Computed values

An O atom (bonded to 3 Ga; 2.50 Å from the defect) at an O vacancy holding two H (charge +2; as one H on metal and a hydroxyl; the missing O was bonded to 4 Ga; nearest metals Ga at 1.8 Å, Ga at 2.1 Å, Ga at 2.2 Å, Ga at 2.4 Å and Ga at 3.3 Å) in amorphous Ga2O3 was studied in LAK on r2SCAN geometries (remark: such values missed their lab check; a learned potential made the glass), where its ¹⁷O C_Q equals -4.56 MHz.
gaseous C2F5I⁺ (doublet, cation of: pentafluoroiodoethane) was studied in ωB97X-D3(BJ), where its maximum Hirshfeld spin population on a single F atom equals 0.01, its Hirshfeld spin population per C atom equals 0.00 and its Hirshfeld N_α − N_β for the I atom equals 0.98.
A surface N atom (bonded to H and Si, and to Ta of the adsorbate; donating an H bond to N; 0.1 Å above the adsorbate-free surface's top heavy atom) beside intact adsorbed TaCl5 on β-Si3N4(0001) surface with 6.0 NH2 and 6.0 NH groups per nm² (surface coverage 0.67 nm⁻²) was studied in r2SCAN+rVV10 (remark: a bond of the surface opens), where its N-H bond distance equals 1.03 Å, its N-Si bond distance equals 1.74 Å, its d(N–Ta_ads) equals 2.01 Å and its H···A contact length of the donated hydrogen bond (A = N) equals 1.97 Å.
Within HISS, an O vacancy in amorphous In-Ga-Zn oxide (In:Ga:Zn = 1:4:1) (remark: a learned potential made the glass; not checked against measurements) is found to have a std. dev. over samples of the +2/0 transition energy level, most stable site for each charge of 0.18 eV.
Within TASK, an O vacancy with 2 of its neighboring O swapped for 2 N, near the a-HfO2/a-In2O3 interface (0.6 Å from interface 1 on the amorphous In2O3 side) (remark: one site in one model; shallow levels aren't counted; the defect moves or rebonds away from this site; includes a wider rearrangement of the stack) is found to have a q(E_F = E_VBM), a-In2O3 of 3 e and a q at E_F = E_CBM of amorphous In2O3 of 1 e.
Within rev-vdW-DF2, an ordered monolayer of the phosphonic acid C6H7O3P (R-PO(OH)2 → RPO3H* + ½ H2, R = phenyl) on unmodified TiN (100) surface (coverage 3.2 molecules nm⁻², 2 per surface cell) (remark: this kind of calculation missed its lab check) is found to have a monolayer thickness (top atom of the uncoated surface to top atom of the molecules, excluding H) of 6.3 Å.
Within ωB97M-V//ωB97X-D3(BJ), the splitting of a free AlH(NH2) molecule into neutral Al(NH2) and H fragments (remark: not checked against measurements) is found to have a bond dissociation energy at 0 K of 1.60 eV.
Within ωB97X-D3(BJ), gaseous LaH2(NH2)⁺ (doublet, rearranged, cation of: amidodihydridolanthanum) is found to have a distance between the closest pair of lanthanum and hydrogen atoms of 2.055 Å and a La–N distance of 2.593 Å.
Within r2SCAN+rVV10, a free-standing (010) slab of polar orthorhombic (Pca21) ZrO2 with 6 cation layers (polar axis: c, adsorbed HCl: 1 per face, cell area: 27 Å²) (remark: not checked against measurements) is found to have an average cation Bader charge in cation layer 1 from the surface (averaged over both surfaces) of 2.63 e, an average cation Bader charge in cation layer 2 from the surface (averaged over both surfaces) of 2.68 e and an average cation Bader charge in cation layer 3 from the surface (averaged over both surfaces) of 2.68 e.
Within r2SCAN+rVV10, polar orthorhombic Hf0.5Zr0.5O2 (space group Pca2_1) with 6.25% of the cations replaced by La and 6.25% by P (fully relaxed (zero stress), one Hf14Zr14La2P2O64 SQS realization, single ferroelectric domain, Voigt axes 1 ∥ long lattice vector and 3 ∥ P counted from fluorite) (remark: not checked against measurements; the polar phase is strongly distorted; a more distorted form of the stress-free polar phase is lower) is found to have an elastic constant C44 of 67 GPa, an elastic constant C55 of 23 GPa and an elastic constant C66 of 60 GPa.
substitutional S at the Co site 0.9 Å below the Co/Si-terminated CoSi(100) surface (S displaced from the lattice site after relaxation) was studied in r2SCAN+rVV10 on rescaled rev-vdW-DF2 geometries (remark: the same calculation in rev-vdW-DF2 missed its lab check on pure metals; the slab may have a lower magnetic state; the clean slab may be magnetic; metastable, as the impurity lies lower away from the site), where its formation energy of substitutional S from gaseous H2S, yielding H2 gas and ferromagnetic bulk Co equals -0.03 eV.
Within r2SCAN+rVV10//rev-vdW-DF2, the reaction Ru(dmbd)(CO)3(g) + 3 [AlH(CH3)2]2(g) → RuAl6(s) + dmbd(g) + 3 CO(g) + 6 CH3(g) + 6 CH4(g) (dmbd: 2,3-dimethylbutadiene) (remark: this method missed its lab check, putting depositions too far uphill) is found to have a reaction energy from total electronic energies of 8.27 eV, a ΔG at 200 °C with each gas at 1 bar of 0.59 eV, a ΔG at 300 °C with each gas at 1 bar of -0.92 eV and a ΔG at 400 °C with each gas at 1 bar of -2.40 eV.
Within transition-state theory on r2SCAN+rVV10, the reaction Si-O + H2 → Si-H + H-O of one molecule with one Si-O bond in silicon oxycarbide (amorphous, 9 at% C, 0 at% H, model formula Si42C10O64) (at one 1.68 Å bond in a bridge with Si–O–Si angle 125°, chosen for an energetically low product, nearest neighbours 3 O and 1 C for the attacked Si and 2 Si for the leaving O) (remark: not checked against measurements; the glass is a bond-switching model; may be several orders of magnitude too high; no tunnelling or back reaction) is found to have a common logarithm of the rate constant in s⁻¹ at T = 25 °C, given a molecule neighboring the bond of -17.3 and a log10 of the reaction rate per bond in s⁻¹ at 25 °C, in equilibrium with the gas at 1 bar of -18.6.
solid-state SbI3 (crystalline molecular solid, R-3 symmetry, primitive-cell Z = 2) was studied in r2SCAN+rVV10//rev-vdW-DF2 (remark: the same calculation in rev-vdW-DF2 missed its lab check on differences between like compounds; the crystal's bond lengths may be wrong, to judge by measurements; the molecule's bonding changes as it leaves the crystal), where its sublimation energy excluding zero-point and thermal contributions equals 109.1 kJ mol⁻¹ and its enthalpy of sublimation at 298 K equals 104.3 kJ mol⁻¹.
Within r2SCAN-D4//ωB97X-D3(BJ), the protolytic elimination of HF from MoF5 + HCl to form MoClF4 in the gas phase (remark: the same calculation in ωB97M-V missed its lab check on activation energies; the saddle lies below the separated products) is found to have an enthalpic barrier at 298 K from infinitely separated reactants along the doublet reaction path of -12.7 kJ mol⁻¹.
An O atom (bonded to 2 In, 1 Ga and 1 Zn; 2.81 Å from the defect) at an O vacancy holding one H (charge +1; as H on metal; the missing O was bonded to 1 In, 1 Ga and 1 Zn; nearest metals Ga at 1.8 Å, In at 2.1 Å, Zn at 2.5 Å, Ga at 2.8 Å and Zn at 3.4 Å) in non-crystalline In–Ga–Zn oxide with [In]:[Ga]:[Zn] = 1:2:1 was studied in DFT (r2SCAN) (remark: not checked against measurements; a learned potential made the glass; without the cell's charged background, about 0.2 eV higher per unit of positive charge; with the core hole its sign may differ), where its O 1s XPS binding energy shift (initial-state approximation) referenced to the mean of all O sites in the defect-free film equals 0.33 eV and its O 1s BE shift (initial state only, same atom, defective minus pristine) equals 0.07 eV.
AlN (wurtzite), Zn content 8.33% and Hf content 8.33% of cation sites ((0001) film, equibiaxial strain +2%, one SQS realization, cell contents Al40Zn4Hf4N48) was studied in DFT (r2SCAN) (remark: not checked against measurements), where its longitudinal bulk acoustic wave velocity along the c axis, open circuit equals 8.61 km s⁻¹.
Within DFT (r2SCAN), antipolar orthorhombic (Pbca) Hf0.5Zr0.5O2 with Y on 6.25% of the cation sites and compensating vacancies on 1.56% of the O sites (clamped to the polar phase's (001) plane at +2% biaxial strain, in its own lowest orientation, one quasi-random Hf15Zr15Y2O63 cell) (remark: not checked against measurements) is found to have a smallest pseudocubic lattice constant of 4.969 Å, a length of the middle pseudocubic axis of 5.168 Å and a longest cell edge in the pseudocubic setting of 5.384 Å.
Within RPBE//rev-vdW-DF2, the reaction RhCl2* → RhCl* + Cl* on Si-terminated MnP-type RhSi(011) (axes b < a < c) (remark: this method puts whole depositions too far uphill) is found to have a reaction energy with each species adsorbed separately of -0.67 eV.
An O atom (bonded to 1 In, 1 Ga and 1 Zn; 3.59 Å from the defect) at interstitial H (charge -1; as a hydroxyl; nearest metals Ga at 2.3 Å, Ga at 2.3 Å, Zn at 2.4 Å, Zn at 2.5 Å and In at 3.2 Å) in amorphous InGaZnO4 (cooled at 270 K/ps) was studied in DFT (r2SCAN) (remark: not checked against measurements; a learned potential made the glass; metals trap two of the electrons, and in HSE06 such forms are almost never as stable as charge +1; includes a lasting rearrangement of the glass; without the cell's charged background, about 0.2 eV higher per unit of positive charge; with the core hole its sign may differ), where its O 1s XPS binding energy shift (initial-state approximation) referenced to the mean of all O sites in the defect-free film equals -0.23 eV and its O 1s BE shift (initial state only, same atom, defective minus pristine) equals -0.17 eV.
A Cl atom (bonded to 3 Co of the surface; one of 2 alike) of the adsorbed product of the step MoO2Cl* → MoO2* + Cl* (earlier: MoO2Cl2 dissociates at its bond to Cl) on adsorbate-free Co(0001) (surface coverage 1.19 nm⁻²) was studied in PBEsol ΔSCF on r2SCAN+rVV10 geometries (remark: not checked against measurements; the product may have lower forms), where its Cl 2p3/2 binding energy plus the adsorbate-free surface's work function minus the 2p3/2 binding energy of Cl bonded to Mo in gaseous MoO2Cl2 equals -2.77 eV.
the gas-phase reaction InMe3 + H2S → InMe2(SH) + CH4 was studied in r2SCAN-D4//PBE0-D3(BJ) (remark: not checked against measurements), where its 298 K reaction enthalpy equals -132.8 kJ mol⁻¹.
Within r2SCAN+rVV10, an M-phase (P21/c) Hf0.5Zr0.5O2 (-101) film with 8 layers of metal ions and vacuum on both sides (alternating Hf and Zr planes, 2 O per surface per 35 Å² cell replaced by 2 F each) (remark: not checked against measurements; the k-mesh can miss a band edge) is found to have a bulk-referenced electron affinity (average of the two surfaces) of 4.94 eV.
the gas-phase dissociation GaF2Br → GaFBr + F was studied in PBE0-D3(BJ)//ωB97X-D3(BJ) (remark: not checked against measurements), where its bond dissociation energy at 0 K equals 4.94 eV.